| Formula | Symmetry | System | Functional | Remark | Result |
|---|---|---|---|---|---|
| Ti3S3Se2Te | R3 | +1.2% uniaxial strain along [0001] | r²SCAN+D3(BJ) | - | minimum optical phonon frequency ω<sub>min</sub> at the Γ point (imaginary modes negative) 101.8 1/cm |
| H<sub>6</sub>Mg<sub>2</sub>Sr | P4/mmm | - | PET-OMAD-S (machine-learned potential) | - | minimum optical phonon frequency ω<sub>min</sub> at the Γ point (imaginary modes negative) 165.5 1/cm |
| Cu<sub>2</sub>O<sub>2</sub>Sr | I4<sub>1</sub>/amd | - | HSE06 | - | minimum optical phonon frequency ω<sub>min</sub> at the Γ point (imaginary modes negative) 68.40 1/cm |
| Cu<sub>4</sub>MgSn | F-43m | +2% biaxial strain parallel to (001) | HSEsol | - | minimum optical phonon frequency ω<sub>min</sub> at the Γ point (imaginary modes negative) 68.64 1/cm |
| AgNiPdSn<sub>2</sub> | P3m1 | - | PBEsol | - | minimum optical phonon frequency ω<sub>min</sub> at the Γ point (imaginary modes negative) 85.82 1/cm |
| GeO<sub>8</sub>TiZr<sub>2</sub> | C222 | - | r2SCAN | - | minimum optical phonon frequency ω<sub>min</sub> at the Γ point (imaginary modes negative) 84.60 1/cm; lattice thermal conductivity at 300 K, averaged over x, y and z 4.762 W/m·K; average κ<sub>L</sub> at 300 K (isotopically pure) 4.775 W/m·K |
| OS<sub>3</sub>Si<sub>2</sub> | C2 | (010) in-plane biaxial strain of +3%, no out-of-plane cell relaxation | HSE06 | - | minimum optical phonon frequency ω<sub>min</sub> at the Γ point (imaginary modes negative) 92.54 1/cm |
| COZr<sub>2</sub> | R-3m | - | PBEsol | - | minimum optical phonon frequency ω<sub>min</sub> at the Γ point (imaginary modes negative) 182.9 1/cm; phonon contribution to the basal-plane electrical resistivity at 300 K 11.81 μΩ-cm; phonon resistivity ρ<sub>ph</sub> parallel to c at T = 300 K 31.98 μΩ-cm; electron-phonon coupling parameter 0.454; electron mean free path at 300 K 7.940 nm |
| CdMgSSe | Cm | - | r2SCAN | - | minimum optical phonon frequency ω<sub>min</sub> at the Γ point (imaginary modes negative) 38.45 1/cm |
| monoclinic zinc tungstate | - | - | MACE-MPA-0+D3(BJ) (machine-learned potential) | - | minimum optical phonon frequency ω<sub>min</sub> at the Γ point (imaginary modes negative) 99.45 1/cm |
| Cu<sub>2</sub>IrMg | P4/mmm | - | PET-OMat-S (machine-learned potential) | - | minimum optical phonon frequency ω<sub>min</sub> at the Γ point (imaginary modes negative) 154.0 1/cm |
| LiVTe2 | P63/mmc | +1% biaxial strain in the (0001) plane | PBEsol | - | minimum optical phonon frequency ω<sub>min</sub> at the Γ point (imaginary modes negative) 37.32 1/cm |
| Cd<sub>3</sub>Mg<sub>2</sub>Se<sub>3</sub>Te<sub>2</sub> | R3m | -3.6% strain along the [0001] axis, no transverse cell relaxation | PBEsol | - | minimum optical phonon frequency ω<sub>min</sub> at the Γ point (imaginary modes negative) 19.26 1/cm |
| T′-lanthanum cuprate | I4/mmm | (110) in-plane biaxial strain of +3%, no out-of-plane cell relaxation | r2SCAN | - | minimum optical phonon frequency ω<sub>min</sub> at the Γ point (imaginary modes negative) 99.56 1/cm |
| Cu<sub>2</sub>MnSe<sub>4</sub>Si | I-42m | - | HSE06 | - | minimum optical phonon frequency ω<sub>min</sub> at the Γ point (imaginary modes negative) 57.31 1/cm |
| HfInPd<sub>2</sub> | P4/mmm | lattice parameters set to Pd<sub>2</sub>InAl values | PBEsol | - | minimum optical phonon frequency ω<sub>min</sub> at the Γ point (imaginary modes negative) 121.0 1/cm |
| TaZr2TiN4 | Cmmm | - | MACE-MPA-0 (machine-learned potential) | - | minimum optical phonon frequency ω<sub>min</sub> at the Γ point (imaginary modes negative) -50.97 1/cm |
| Ge<sub>2</sub>ZnZr | P4/nmm | - | SevenNet-l3i5 (machine-learned potential) | - | minimum optical phonon frequency ω<sub>min</sub> at the Γ point (imaginary modes negative) 60.62 1/cm |
| HfSe<sub>4</sub>Sn | C2/m | lattice parameters set to HfSnS<sub>4</sub> values | rVV10 | - | minimum optical phonon frequency ω<sub>min</sub> at the Γ point (imaginary modes negative) 34.35 1/cm |
| AgZrZn2 | P4/mmm | - | HSE06 | - | minimum optical phonon frequency ω<sub>min</sub> at the Γ point (imaginary modes negative) 105.7 1/cm |
| Bi<sub>2</sub>Cl<sub>2</sub>STe | P3m1 | +1% strain applied along the [0001] axis | PET-MAD-S 1.6+D3(BJ) (machine-learned potential) | - | minimum optical phonon frequency ω<sub>min</sub> at the Γ point (imaginary modes negative) 20.01 1/cm |
| V2Mn | I4/mmm | -1.5% biaxial strain in the (110) plane, other dimensions held | PBEsol | - | minimum optical phonon frequency ω<sub>min</sub> at the Γ point (imaginary modes negative) 236.4 1/cm |
| AlAs<sub>4</sub>Ga<sub>2</sub>In | Pmm2 | +1.6% biaxial strain parallel to (001) | PBEsol | - | minimum optical phonon frequency ω<sub>min</sub> at the Γ point (imaginary modes negative) 53.30 1/cm |
| Y2CN2O2 | P-3m1 | +1.5% biaxial strain in the (0001) plane | PBEsol | - | minimum optical phonon frequency ω<sub>min</sub> at the Γ point (imaginary modes negative) 121.1 1/cm; lattice thermal conductivity at 300 K, averaged over x, y and z 7.354 W/m·K; basal-plane (⊥ c) lattice thermal conductivity at T = 300 K 8.363 W/m·K; lattice thermal conductivity in the c direction at 300 K 5.335 W/m·K; average κ<sub>L</sub> at 300 K (isotopically pure) 7.356 W/m·K |
| AgAl<sub>2</sub>NaS<sub>4</sub> | I-4 | -2% biaxial strain parallel to (001) | r2SCAN | - | minimum optical phonon frequency ω<sub>min</sub> at the Γ point (imaginary modes negative) 58.26 1/cm |
| BrCaS<sub>2</sub>Sb | C2/m | - | PET-MAD-S 1.6+D3(BJ) (machine-learned potential) | - | minimum optical phonon frequency ω<sub>min</sub> at the Γ point (imaginary modes negative) 26.46 1/cm; lattice thermal conductivity at 300 K, averaged over x, y and z 1.345 W/m·K; average κ<sub>L</sub> at 300 K (isotopically pure) 1.350 W/m·K |
| Hf<sub>2</sub>PtS<sub>6</sub> | P-3m1 | +2% strain applied along the [11-20] axis | r²SCAN+D3(BJ) | - | minimum optical phonon frequency ω<sub>min</sub> at the Γ point (imaginary modes negative) 21.16 1/cm |
| Mg<sub>4</sub>MnSe<sub>2</sub>Te<sub>3</sub> | Imm2 | - | r2SCAN | not the ground state | minimum optical phonon frequency ω<sub>min</sub> at the Γ point (imaginary modes negative) 39.76 1/cm |
| AgCuSSiTe<sub>3</sub>Zn | P1 | -1.6% biaxial strain parallel to (001) | PBEsol | - | minimum optical phonon frequency ω<sub>min</sub> at the Γ point (imaginary modes negative) 39.96 1/cm |
| Cu3Au-type Pt<sub>3</sub>Sn | - | +0.5% biaxial strain parallel to (111) | MACE-MPA-0 (machine-learned potential) | - | minimum optical phonon frequency ω<sub>min</sub> at the Γ point (imaginary modes negative) 78.84 1/cm |
| O1-NiO2 | P-3m1 | +0.8% uniaxial strain along [1-100] | LDA | doubtful: it relaxed to a cell whose proportions differ from the given one's by over 8% | minimum optical phonon frequency ω<sub>min</sub> at the Γ point (imaginary modes negative) 508.9 1/cm |
| HfMgN<sub>2</sub> | R-3m | - | GAM | - | minimum optical phonon frequency ω<sub>min</sub> at the Γ point (imaginary modes negative) 108.0 1/cm |